Simulation summary

Within HSE06 ΔSCF on r2SCAN+rVV10 geometries, a C atom (bonded to O and 2 C, and to Ge of the surface) of intact adsorbed acetone on bare Ge(100) p(2×2) surface with tilted dimers (coverage 0.78 × 10¹⁴ cm⁻²) is found to have a C 1s binding energy (referenced to the vacuum level of the adsorbate-free surface, calibrated to one measured line) of 289.92 eV.
HCHO adsorbed on Ir(111) precovered with 1.9 (Cp) per nm² (1.61 nm² cell) was studied in RPBE//rev-vdW-DF2 (remark: the same calculation in rev-vdW-DF2 missed its lab check on clean surfaces; the layer has a lower arrangement that the search missed), where its adsorption energy, with more negative values meaning stronger binding equals -0.12 eV.
Within transition-state theory on r2SCAN+rVV10, the reaction Ge-Ge + H2 → Ge-H + H-Ge of one molecule with one Ge-Ge bond in amorphous-phase GeSe (at one 2.52 Å bond picked as typical, with the attacked Ge bonded to 4 Ge, and the leaving Ge to 2 Se and 2 Ge at angles of 85°, 114° and 120° to the bond) (remark: not checked against measurements; a learned potential made the glass; other bonds change too; the highest of 3 saddles; no tunnelling or back reaction) is found to have a log10(A/s⁻¹) at 900 °C (ZPE term included in A) of 12.2.
An O atom (bonded to 1 In, 1 Ga and 1 Zn; 2.73 Å from the defect) at an O vacancy (charge 0; the missing O was bonded to 1 Ga and 3 Zn; nearest metals Ga at 1.4 Å, Zn at 1.7 Å, Zn at 1.7 Å, Zn at 2.3 Å and Zn at 3.3 Å) in amorphous phase of In-Ga-Zn-O with 1:1:2 cation stoichiometry was studied in LAK on r2SCAN geometries (remark: such values missed their lab check; a learned potential made the glass), where its C_Q (e²qQ/h) of ¹⁷O equals 4.07 MHz.
the reaction SiCl4* → SiCl3* + Cl* on Co/Si-terminated CoSi(100) precovered with 0.6 iPr-dad per nm² (1.56 nm² cell, iPr-dad: 1,4-diisopropyl-1,4-diazabutadiene) was studied in r2SCAN+rVV10//rev-vdW-DF2 (remark: the same calculation in rev-vdW-DF2 missed its lab check on clean surfaces' barriers; DFT didn't follow the whole path; the slab's lower magnetic state isn't used), where its forward activation barrier from the adsorbed reactant equals 0.32 eV.
Within HSE06-D3(BJ)//r2SCAN+rVV10, the etch step (*Si)SiH3 → *SiH + SiH2(g) (SiH2 leaving; once the site has reacted with 2 H2) on Si0.5Ge0.5(100)-(2×1), with one H on each dimer atom (at the Si that starts bonded to H at 1.48, H at 1.48, H at 1.49 and Si at 2.35 Å, whose 1.48 Å bond breaks, whose 2.35 Å bond breaks, 1.22 nm² cell) (remark: its k-points omit Γ, so the gap may be too wide; may include the relief of strain in an etched pit; one random arrangement of the alloy) is found to have a calculated gap between the highest occupied and lowest unoccupied levels of the thin slab, surface states included, after the step and loss of any gaseous product of 2.23 eV, a highest occupied energy level of the slab relative to vacuum after the reaction step and removal of any gaseous product of -5.29 eV and an E$_{LUMO}$ of the reacted slab (E$_{vac}$ = 0, any gas product removed) of -3.07 eV.
HI* → H* + I* on CO-precovered Rh(111) (9.9 CO/nm²) (lateral cell area: 1.01 nm²) was studied in optB88-vdW//rev-vdW-DF2 (remark: the same calculation in rev-vdW-DF2 missed its lab check on clean surfaces' barriers; the layer rearranges into a higher form than its reference, and a lower one may exist), where its forward activation barrier from the adsorbed reactant equals 0.44 eV.
gaseous SiF2ClBr (name: bromochlorodifluorosilane) was studied in binary-encounter-Bethe (BEB) theory on G0W0 levels//ωB97X-D3(BJ) (remark: this method missed its lab check), where its peak value of the total electron ionisation cross-section Q$_{ion}$ equals 11.2 Å².
OH adsorbed on β-Si3N4(10-10) with 4.5 NH2 and 4.5 NH per nm² (coverage 0.76 per nm², reacted: OH2 (with H from the surface, unbound)) was studied in RPBE-D3//r2SCAN+rVV10 (remark: not checked against measurements; other products may be lower), where its reactive adsorption energy E$_{ads}$ vs. gas-phase adsorbate (more negative = stronger binding) equals -1.55 eV.
Within r2SCAN+rVV10, the band of the O-H stretch of weakly hydrogen-bonded OH bonded to Si (one mode per cell) at the reacting site before the step O-HfCl3* + NH3 → O-HfCl2(NH2)* + HCl (earlier: HfCl4 binds at O-H and loses Cl as HCl) on α-cristobalite SiO$_{2}$(101) with a single-silanol density of 4.9 nm⁻² (A$_{cell}$ = 1.6 nm²) (remark: such values missed their lab check in r2SCAN+rVV10) is found to have an ω$_{harm}$ of 3783 1/cm and a harmonic frequency with H replaced by D of 2756 1/cm.
Within r²SCAN, vacancy-assisted bismuth migration in W$_{2}$C (tungsten carbide) in P$\bar{3}$1m (on the W sublattice, in a pair with one W vacancy) (remark: not checked against measurements; the host rearranges differently round the pair and the lone vacancy) is found to have a solute–vacancy binding energy (positive = attractive) of 2.47 eV.
Within HSE06 ΔSCF on r2SCAN+rVV10 geometries, a C atom (in CH2; bonded to 2 H, and to 2 Si of the surface) of reacted CH2 (inserted into a surface Si-Si bond) on Si(100)-(2×1), with one Cl on each dimer atom (coverage 0.85 per nm²) (remark: not checked against measurements; other products may be lower) is found to have a C 1s chemical shift referenced to the carbon atom bonded to 4 H in the free CH$_{4}$ molecule of -1.68 eV.
Within RPBE//r2SCAN+rVV10, Cl-covered Co(0001) at a coverage of 19.0 Cl atoms/nm², starting from the clean surface (A = 0.63 nm² per surface cell) (remark: a lower structure may exist; a rebuilt layer, which a real surface needn't reach; its electronic state is in doubt; r2SCAN+rVV10 missed its lab check on level shifts) is found to have a surface work function of 5.81 eV and a ΔΦ relative to the unmodified surface of 0.98 eV.
An O atom (bonded to 1 In, 1 Ga and 3 Zn; 2.65 Å from the defect) at an O vacancy holding one H (charge -1; as H on metal; the missing O was bonded to 1 Ga and 3 Zn; nearest metals Zn at 1.6 Å, Zn at 1.8 Å, Ga at 1.9 Å, Zn at 2.0 Å and In at 3.4 Å) in amorphous InGaZnO4 was studied in r²SCAN (remark: not checked against measurements; a learned potential made the glass; metals trap two of the electrons, and in HSE06 such forms are almost never as stable as charge +1; without the cell's charged background, about 0.2 eV higher per unit of positive charge; with the core hole its sign may differ), where its O 1s XPS binding energy shift (initial-state approximation) referenced to the mean of all O sites in the defect-free film equals 0.00 eV and its initial-state O 1s core-level shift (CLS) from the same atom's binding energy in the pristine structure equals -0.22 eV.
Within HSE06, the N$_{B}$–H$_{i}$ complex in hexagonal BN (at the measured lattice, charge 0, spin 1/2, about Cs symmetry, nucleus: B with 3 N at 1.45 to 1.48 Å, 2.51 Å from the atom with the most spin, mean of 2 alike) is found to have an e²qQ/h for ¹¹B of 3.45 MHz, an asymmetry of the EFG tensor of 0.16, a net unpaired spin inside the atomic Voronoi polyhedron of 0.035 electrons, an atomic s spin population ρ$_{s}$ (PAW sphere) of 0.003 electrons and a l = 1 component of the spin population in the atom's PAW sphere of 0.018 electrons.
a regular C–C bond with 2 extra H near the interface of SiO$_{2}$ on both polar faces of 4H-SiC (model 4) (1.1 Å deep in 4H-SiC, interface 1, Si-face (0001) 4H-SiC/SiO$_{2}$) was studied in HSE06 (remark: one site in one model; this method missed its lab check), where its C$\bar{1}$3 isotropic hyperfine constant (A$_{iso}$) on the maximum-spin atom, charge state -1 equals 215.7 MHz.